Computed values

formula, space group, system, theory, remark, result
the reaction Ni(CH2CHCH2)(Cp)* → Ni(cyclo[CCHCHCHCH])(CH2CHCH2)* + H* on Al/Ni-terminated NiAl(110) precovered with 5.3 CH3 per nm², -, 0.94 nm² cell, harmonic transition-state theory on rev-vdW-DF2, "this method missed its lab check on clean surfaces' barriers; may be too fast, as any rise to the separated fragments isn't counted", "decadic logarithm of the forward rate coefficient in s⁻¹ at 200 °C 3.4; decadic logarithm of the forward rate coefficient in s⁻¹ at 300 °C 5.0; decadic logarithm of the forward rate coefficient in s⁻¹ at 400 °C 6.1; log10 of the reactive uptake coefficient at 300 °C, excluding site blocking by the layer -6.5"
In-Zn-O in the amorphous phase (In:Zn at. ratio 5:1), -, "In atom (with a share of the trapped electrons; neighbours O at 2.13, 2.15, 2.34 and 2.54 Å; nearest metal In at 2.93 Å; 1.7 Å from the defect) at an O vacancy holding one H (charge -1; as H on metal; the missing O was bonded to 3 In; nearest metals In at 1.7 Å, In at 1.9 Å, In at 2.3 Å, Zn at 3.0 Å and In at 3.8 Å)", HSE06 ΔSCF on r²SCAN geometries, "not checked against measurements; a learned potential made the glass; it may ionize in a larger cell; metals trap two of the electrons, and in HSE06 such forms are almost never as stable as charge +1; without the cell's charged background, about 0.2 eV higher per unit of positive charge", In 3d core-level shift (CLS) from the mean In binding energy in the pristine film -0.56 eV
gaseous Ni(CO)3(SMe2), -, name: tricarbonyl(dimethyl sulfide)nickel, binary-encounter-Bethe (BEB) theory on G0W0 levels//ωB97X-D3(BJ), not checked against measurements, 50 eV total electron ionisation (EI) cross-section 20.3 Å²; 70 eV total electron ionisation (EI) cross-section 22.4 Å²; 100 eV total electron ionisation (EI) cross-section 22.8 Å²; 200 eV total electron ionisation (EI) cross-section 19.6 Å²; 500 eV total electron ionisation (EI) cross-section 12.5 Å²; 1000 eV total electron ionisation (EI) cross-section 7.83 Å²
non-crystalline InGaZnO₄ formed by cooling at 270 kelvin per picosecond, -, "Zn atom (with a share of the trapped electrons; neighbours O at 1.91, 1.94 and 2.07 Å; nearest metal In at 2.66 Å; 1.99 Å from the defect) at an O vacancy with one H 3.5 Å away (charge -1; as H on metal; the missing O was bonded to 1 In and 3 Zn; the metals nearest to the vacant site are In at 1.6 Å, In at 1.8 Å, Zn at 2.0 Å, Zn at 3.6 Å and In at 3.9 Å)", DFT (r2SCAN), "a learned potential made the glass; metals trap two of the electrons, and in HSE06 such forms are almost never as stable as charge +1; includes a lasting rearrangement of the glass", n_s(defect) − n_s(no defect) within the same atom's sphere 0.04
Ti₆₀N₁₅O₂₅ in amorphous form, -, melt-quenched, LDA on PBEsol geometries, a learned potential made the glass, density of states at the Fermi level 0.66 states/(eV atom)
amorphous oxide with a metal composition of In:Ga:Zn = 1:4:1, -, "Ga atom (bonded to 4 O; 2.60 Å from the defect) at interstitial H (charge +1; as a hydroxyl; nearest metals Ga at 2.3 Å, In at 2.5 Å, In at 2.5 Å, Ga at 2.6 Å and Ga at 2.8 Å)", DFT (r2SCAN), such values missed their lab check; a learned potential made the glass, ⁷¹Ga quadrupole coupling C_Q (eQV_zz/h) -8.5 MHz; electric field gradient asymmetry parameter 0.56
amorphous In-Ga-Zn oxide (In:Ga:Zn = 5:1:6), -, O vacancy holding one H (charge 0; with one electron trapped on metals), LAK on r²SCAN geometries, not checked against measurements; a learned potential made the glass; such forms are almost never the stable ones; most sites may ionize in a larger cell; some sites aren't minima in HSE06; some sites have a separate and much higher structure than the next lower charge's, "standard deviation σ of the entire electron paramagnetic resonance spectrum due to indium, gallium and hydrogen hyperfine splittings, mean of 14 sites 289.9 mT; total In, Ga and H hyperfine broadening of the ESR signal (1σ), lowest of 14 sites 17.2 mT; σ of the entire EPR pattern (In, Ga and H hfs), max of 14 sites 794.4 mT; 1σ variation in the total rms hyperfine broadening of the ESR spectrum by In, Ga and H nuclei over 14 sites 226.3 mT"
dangling bond on a twofold-coordinated N atom (two Si neighbors) close to the SiO₂/Si₃N₄ interface, -, "2.8 Å into the amorphous Si3N4 from interface 2, total charge 0, reaction: N-H → bare N + H on a nearby anion", HISS, one path at one site in one model; not checked against measurements, forward reaction barrier 1.80 eV; reverse barrier 0.18 eV; reaction energy 1.62 eV
surface reaction CH₃NC(CH)N* → CH₃NCCH* + N* over θ-CuAl₂(101) (Al/Cu termination), -, -, harmonic transition-state theory on optB88-vdW//rev-vdW-DF2, the same calculation in rev-vdW-DF2 missed its lab check on barriers; the surface itself rearranges, "decadic logarithm of the forward rate coefficient in s⁻¹ at 200 °C 2.8; decadic logarithm of the forward rate coefficient in s⁻¹ at 300 °C 4.8; decadic logarithm of the forward rate coefficient in s⁻¹ at 400 °C 6.2; common logarithm of the rate constant of the back reaction in s⁻¹ per site, at 300 °C and unit coverages 8.4"
"slab model of the orthorhombic Pca21 Hf₀.₅Zr₀.₅O₂ (011) surface (free-standing, 8 cation layers)", -, "polar axis c, Hf and Zr in alternate planes, with 1 × (O replaced by NH) on each face per 37 Å² cell", r²SCAN+rVV10, the same calculation in HSE06 missed its lab check; it may have no barrier to the lower form; sensitive to the arrangement of H; only metastable; the k-mesh can miss a band edge, ionization energy from the bulk VBM at the positive polar surface 5.59 eV; IE from the bulk valence band edge (P⁻ face) 6.72 eV
(101)-oriented alpha-cristobalite SiO₂ with 4.9 Q3 Si-OH surface sites per nm², -, "gain peak (mostly the O-H stretch of hydrogen-bonded OH2 bonded to La) in the infrared difference spectrum (after less before, reacting groups only, field normal to the surface, 20 cm-1 line width) of the step La-O-H* + Hf(NMe2)4 → La-O-Hf(NMe2)3* + HNMe2 (earlier: LaCp3 binds at O-H and loses Cp as CpH, then H2O replaces the grafted group's Cp with OH, releasing CpH (twice)), 1.6 nm² cell", r²SCAN+rVV10, "not checked against measurements; other bonds also changed, which the equation doesn't show; the product may have lower forms", "IR band strength gained per cell, quoted for a single line with the same peak height 310 km/mol"
"bare tetragonal SrTiO3(001), SrO-ended", -, "ordered monolayer of C6H6O (R-OH → RO* + H*, R = phenyl, H* on a surface anion), 2.2 molecules per nm², 2 per cell", rev-vdW-DF2, this kind of calculation missed its lab check; such tilts were far too large, average chain tilt angle with respect to the surface normal 63 deg
In-Zn-O in the amorphous phase (In:Zn at. ratio 2:1), -, "Zn atom (bonded to 4 O; 2.20 Å from the defect) at an O vacancy holding one H (charge +1; as H on metal; the missing O was bonded to 2 In and 2 Zn; nearest metals Zn at 2.2 Å, Zn at 2.3 Å, In at 2.3 Å, In at 2.6 Å and In at 3.0 Å)", DFT (r2SCAN), "not checked against measurements; a learned potential made the glass; without the cell's charged background, about 0.2 eV higher per unit of positive charge; with the core hole its sign may differ", "initial-state zinc 1s core-electron binding energy minus its mean value in the film without defects 0.39 eV; Zn 1s BE shift (initial state only, same atom, defective minus pristine) 0.39 eV"
monoclinic ZrO₂, P2₁/c, "substitutional Fe on the Zr site, charge -2, spin 2, about C1 symmetry, nucleus: O with 2 Zr at 1.99 to 2.07 Å and 1 Fe at 2.11 Å, 2.11 Å from the atom with the most spin", r²SCAN on HSE06 geometries, in a test radical the isotropic part was over 25% off the all-electron value, ¹⁷O isotropic hyperfine coupling constant -10.9 MHz; ¹⁷O anisotropic hfi parameter (A∥ − a)/2 -1.53 MHz
"distorted, bare (100) slab of cubic TaN", -, "surface Ta atom (bonded to 5 N, and to C of the adsorbate; 0.6 Å below the adsorbate-free surface's top heavy atom; one of 2 alike) beside intact adsorbed benzene, coverage 0.65 per nm²", RPBE ΔSCF on r²SCAN+rVV10 geometries, "its lab check passed, but had no case like this; the thin slab distorts; the surface is metastable, as it has a lower form; the slab is probably too thin, so it may be 0.4 eV off; its calibration, in a metal, may not carry over", "Ta 4f7/2 binding energy (referenced to the Fermi level, calibrated to one measured line) 23.67 eV"
the reaction N2H4* → NH2NH* + H* on Rh(111) precovered with 11.9 F per nm², -, 1.01 nm² cell, harmonic transition-state theory on rev-vdW-DF2, "this method missed its lab check on clean surfaces' barriers; a lower path, on which other bonds change too, may exist; any barrier to entering the layer is left out", "log10 of the reactive uptake coefficient at 300 °C, excluding site blocking by the layer 0.0"